Calculated properties

r2SCAN+rVV10 predicts that substitutional copper on the cobalt site in Ti2Co2NiSi4 (P-3m1, no. 164) (12.5% Cu) (remark: doubtful: the average over energy may be far from the value at the Fermi level itself, and can even change the other way) has a D(E) averaged from about 0.4 eV below to about 0.4 eV above E_F of 0.425 states/eV per atom.

PBEsol predicts that substitutional aluminum on the zinc site (4-fold site) in CrZnSF5 (P1, no. 1) (1 in 4) (remark: doubtful) has a computed largest energy gap near the Fermi level of 0.505 eV.

r2SCAN predicts that the (110) surface of Fr3Bi (Fm-3m) (6.6 Å film) has an IP of 1.9 eV.

r2SCAN predicts that a neutral calcium-on-cobalt antisite in CaCoAsO4F (C2/c, no. 15) (32-atom cell, from the pure elements) has an E_f of -4.6 eV.

r2SCAN predicts that F substituting for O in Ba2IrZnO6 (Fm-3m) (1 in 18) (remark: not the ground state) has a substitutional energy of -1.7 eV.

LDA predicts that a (10-10)-oriented film of GaF3 (about 7 Å thick, with Cl for the outermost F) has an electron affinity of 4.8 eV.

LDA predicts that a neutral nickel vacancy (12-fold site) in Ni12P5 (P-1, no. 2) (34-atom cell) has a D(E) averaged from about 0.4 eV below to about 0.4 eV above E_F of 0.552 states/eV per atom.

r2SCAN gives substitutional silver on the cadmium site in Pt3CdO6 (Cmmm, no. 65) (1 in 4) a lattice parameter a of 7.241 Å, a length of lattice vector b of 10.25 Å, a unit-cell edge length c of 3.157 Å, an average distance from the dopant site to its 8 nearest neighbors of 2.428 Å and a relative change in volume per atom of -0.176 %.

rev-vdW-DF2 gives Zn substituting for Sn in Pt7Sn (Fm-3m) (1 in 4) a D(E) averaged from about 0.4 eV below to about 0.4 eV above E_F of 1.010 states/eV per atom.

PBEsol predicts that Nb2CoSi2 (C2/m, no. 12) (remark: without LO-TO splitting) has a highest optical phonon frequency at Γ of 487 cm-1.

HSE06 gives a neutral Se-on-S antisite (site 2 of 2) in a sheet of Sb2SSeTe (20-atom cell) a computed largest energy gap near the Fermi level of 0.870 eV and a computed highest occupied to lowest unoccupied eigenvalue gap of 0.870 eV.

PET-OMat-S (machine-learned potential) gives ordered Ga0.8Al0.2As0.6Sb0.4 (R3m, no. 160) a min. optical phonon freq. at Γ (imag. as negative) of 35.62 cm-1.

r2SCAN gives Zr3Hf2TiGeSi2 (Amm2, no. 38) an average distance d_avg from Hf to the 12 nearest atoms of 3.022 Å.

PBEsol predicts that the BaZnOS(110) surface (Pca2_1, no. 29) (10.2 Å film) has an electron affinity of 2.2 eV.

GAM gives ordered TaVSi2As1.5P0.5 (I4mm, no. 107) a mean atomic volume of 14 A^3/atom.

PBEsol gives substitutional titanium on the manganese site in MnFePt3Ni3 (P-4m2, no. 115) (1 in 4) a lattice parameter a of 3.699 Å, a unit-cell edge length c of 7.450 Å, an average distance from the dopant site to its 12 nearest neighbors of 2.669 Å and a relative change in volume per atom of 0.352 %.

MACE-MPA-0 (machine-learned potential) gives Y2FeC2 (C2/m, no. 12) an isotropic shear modulus μ (Hill approximation) of 52.36 GPa, a VRH-averaged elastic modulus E of 135.2 GPa, a ν_VRH of 0.291, a polycrystalline longitudinal sound velocity of 5.693 km s⁻¹, a shear sound speed (polycrystalline) of 3.090 km s⁻¹ and a Debye temperature from elastic constants of 410.7 K.

HSE06 predicts that a neutral Pd vacancy (11-fold site) in MgPd5Ga (P4/mmm) (28-atom cell, from the pure elements) (remark: doubtful: it includes the strain energy of another functional's geometry) has an E_f of 1.3 eV.

WC predicts that a two-dimensional (2D) nanosheet of SnI2O6F2 has an IP of 7.4 eV.

r2SCAN gives Sr2Zn4InAl3 (P-4m2) a lattice parameter a of 4.375 Å and a unit-cell edge length c of 11.19 Å.

r2SCAN gives ordered BaIn0.5Ga1.5O4 (R-3m, no. 166) a mass density of 6.141 g cm⁻³, a mean distance to the closest neighbouring atom of 2.120 Å, a lattice parameter a of 6.411 Å, a unit-cell edge length c of 16.56 Å, an average distance d_avg from In to the 6 nearest atoms of 2.232 Å and an average distance d_avg from Ga to the 6 nearest atoms of 2.066 Å.

r2SCAN predicts that a neutral gallium-on-antimony antisite in GaBAsSb (Pmm2, no. 25) (32-atom cell) has an average outward displacement of the defect's nearest neighbors of -0.153 Å and a max. displacement of host atoms of 0.444 Å.

HSE06 gives Mg substituting for Sc (14-fold site) in Sc2Pd (Fd-3m) (1 in 16) a computed highest occupied to lowest unoccupied eigenvalue gap of 0.000 eV.

r2SCAN predicts that the V3Zn3Al(0001) surface (P6_3/m, no. 176) (8.7 Å film) has a vacuum work function of 4.5 eV.

HSE06 predicts that the ZrTi2Nb2N5(110) surface (I4mm, no. 107) (8.7 Å film) has a D(E) averaged from about 0.2 eV below to about 0.2 eV above E_F of 0.287 states/eV per atom.

PBEsol gives Sc3NiZn2 (P2/m, no. 10) a D(E) averaged from about 0.4 eV below to about 0.4 eV above E_F of 0.748 states/eV per atom, an isotropic shear modulus μ (Hill approximation) of 43.37 GPa, a VRH-averaged elastic modulus E of 112.7 GPa, a ν_VRH of 0.299, a polycrystalline longitudinal sound velocity of 5.350 km s⁻¹ and a shear sound speed (polycrystalline) of 2.865 km s⁻¹.

HSE06 predicts that the RhNi2Te6(10-10) surface (P-31m, no. 162) (17.5 Å film) has a D(E) averaged from about 0.2 eV below to about 0.2 eV above E_F of 0.350 states/eV per atom.

PBEsol predicts that Ta3VPt4 (Fmm2, no. 42) has a net magnetization of 0.1 μ_B/atom.

r2SCAN gives the (100) surface of Y5InTe4 (I4/m) (9.6 Å film) a vacuum work function of 3.0 eV.

PBEsol predicts that the (0001) surface of Fe4CoGa2 (R-3m) (17.4 Å film) has a net magnetization of 1.3 μ_B/atom.

PET-MAD-S 1.6+D3(BJ) (machine-learned potential) predicts that substitutional phosphorus on the sulfur site (site 1 of 7) in ordered InSe0.125S0.875 (Pm, no. 6) (1 in 14) has a substitutional energy of 1.8 eV.

LDA gives the (100) surface of Hg3STe2 (Imm2) (6.7 Å film) a surface energy per unit area of 0.3 J/m².